Triethylaluminium adsorbed on a full inhibitor layer of (dimethylamino)trimethylsilane (bound by SiMe3(NMe2) → SiC5H14N* + ½ H2; 2.0 per nm²), less one molecule per cell, on bare W(110) slab (1.48 nm² supercell, gas pressure 10 Pa) was studied in transition-state theory on rev-vdW-DF2//r²SCAN+rVV10 (remark: not checked against measurements; with estimated vibrations), where its log10 of the fractional coverage of physisorbed or chemisorbed intact molecules in equilibrium with the gas at 250 °C, not counting reactions equals 0.0. Within transition-state theory on rev-vdW-DF2//r²SCAN+rVV10, bis(cyclopentadienyl)dihydridomolybdenum adsorbed on a full inhibitor layer of (dimethylamino)trimethylsilane (bound by SiMe3(NMe2) + H* → SiC3H9* + C2H7N; 2.8 per nm²), less one molecule per cell, on amorphous SiO2 with 4.1 OH per nm² (1.45 nm² cell, gas at 10 Pa) (remark: not checked against measurements; one patch of a glass that a learned potential made; the slab has a lower form; with estimated vibrations) is found to have a log10 of the fractional coverage of physisorbed or chemisorbed intact molecules in equilibrium with the gas at 250 °C, not counting reactions of -7.5. Within transition-state theory on rev-vdW-DF2//r²SCAN+rVV10, (cyclopentadienyl)trimethoxohafnium adsorbed on a full inhibitor layer of (dimethylamino)trimethylsilane (bound by SiMe3(NMe2) → SiC5H14N* + ½ H2; 1.9 per nm²) on bare Ru(0001) slab (1.57 nm² supercell, gas pressure 10 Pa) (remark: not checked against measurements; with estimated vibrations) is found to have a log10 of the fractional coverage of physisorbed or chemisorbed intact molecules in equilibrium with the gas at 250 °C, not counting reactions of -13.3. Dichlorobis(cyclopentadienyl)hafnium adsorbed on a full inhibitor layer of acetylacetone (enol) (bound by Hacac + OH* → C5H7O2* + H2O; 3.3 per nm²) on amorphous HfO2 surface with an OH density of 6.7 nm⁻² (1.19 nm² supercell, gas pressure 10 Pa) was studied in transition-state theory on optB88-vdW//r²SCAN+rVV10 (remark: not checked against measurements; one patch of a glass that a learned potential made; with estimated vibrations), where its log10 of the fractional coverage of physisorbed or chemisorbed intact molecules in equilibrium with the gas at 250 °C, not counting reactions equals -5.6. Tricarbonyl(2,3-dimethylbutadiene)ruthenium adsorbed on a-Si3N4 surface bearing 4.3 NH2 groups and 4.3 NH groups per nm² (1.16 nm² supercell, gas pressure 10 Pa) was studied in transition-state theory on rev-vdW-DF2//r²SCAN+rVV10 (remark: not checked against measurements; one patch of a glass that a learned potential made; the slab has a lower form), where its log10 of the fractional coverage of physisorbed or chemisorbed intact molecules in equilibrium with the gas at 250 °C, not counting reactions equals -8.4. Within transition-state theory on rev-vdW-DF2//r²SCAN+rVV10, trimethylaluminium adsorbed on a full inhibitor layer of aniline (bound by aniline + OH* → C6H6N* + H2O; 4.5 per nm²) on amorphous Al2O3 with 7.2 OH per nm² (1.11 nm² cell, gas at 10 Pa) (remark: not checked against measurements; one patch of a glass that a learned potential made; the slab has a lower form; with estimated vibrations) is found to have a log10 of the fractional coverage of physisorbed or chemisorbed intact molecules in equilibrium with the gas at 250 °C, not counting reactions of -13.4. Tetrakis(ethylmethylamido)hafnium adsorbed on a full inhibitor layer of butylphosphonic acid (bound by BuPO3H2 → PC4H10O3* + ½ H2; 5.4 per nm²), less one molecule per cell, on bare Cu(111) slab (1.48 nm² supercell, gas pressure 10 Pa) was studied in transition-state theory on optB88-vdW//r²SCAN+rVV10 (remark: not checked against measurements; the reference layer relaxed to a lower form; with estimated vibrations), where its log10 of the fractional coverage of physisorbed or chemisorbed intact molecules in equilibrium with the gas at 250 °C, not counting reactions equals -9.2. H2O adsorbed on a full inhibitor layer of butanal (bound by butanal → C4H7O* + ½ H2; 5.9 per nm²) on bare Mo(110) (1.54 nm² cell, gas at 10 Pa) was studied in transition-state theory on rev-vdW-DF2//r²SCAN+rVV10 (remark: r2SCAN+rVV10 missed its lab check on layers' densities and losses; the reference surface relaxed to a lower form), where its log10 of the fractional coverage of physisorbed or chemisorbed intact molecules in equilibrium with the gas at 250 °C, not counting reactions equals -10.5. Tetrakis(dimethylamido)hafnium adsorbed on a full inhibitor layer of aniline (bound by aniline + OH* → C6H6N* + H2O; 3.9 per nm²), less one molecule per cell, on amorphous Ta2O5 with 4.7 OH per nm² (1.27 nm² cell, gas at 10 Pa) was studied in transition-state theory on HSE06-D3(BJ)//r²SCAN+rVV10 (remark: not checked against measurements; one patch of a glass that a learned potential made; the slab has a lower form; with estimated vibrations), where its log10 of the fractional coverage of physisorbed or chemisorbed intact molecules in equilibrium with the gas at 250 °C, not counting reactions equals -8.2. HfCl4 adsorbed on a full inhibitor layer of trimethoxy(propyl)silane (bound by Si(nPr)(OMe)3 + H* → SiC5H13O2* + CH4O; 2.3 per nm²) on hydroxylated ZrO2(-111) in the monoclinic phase, with 4.5 bridging OH/nm² (1.33 nm² supercell, gas pressure 10 Pa) was studied in transition-state theory on r²SCAN+rVV10 (remark: not checked against measurements; with estimated vibrations), where its log10 of the fractional coverage of physisorbed or chemisorbed intact molecules in equilibrium with the gas at 250 °C, not counting reactions equals -9.4. MoO2Cl2 adsorbed on a full inhibitor layer of acetic acid (bound by AcOH → C2H3O2* + ½ H2; 6.8 per nm²) on bare Co(0001) slab (1.47 nm² supercell, gas pressure 10 Pa) was studied in transition-state theory on rev-vdW-DF2//r²SCAN+rVV10 (remark: not checked against measurements; the adsorbed precursor is ionized, so this holds only at about one per cell; with estimated vibrations), where its log10 of the fractional coverage of physisorbed or chemisorbed intact molecules in equilibrium with the gas at 400 °C, not counting reactions equals -8.9.